First-principles data

Within DFT (PBE), TiSnS4 in I-4m2 is found to have a formation enthalpy of -0.63 eV atom⁻¹.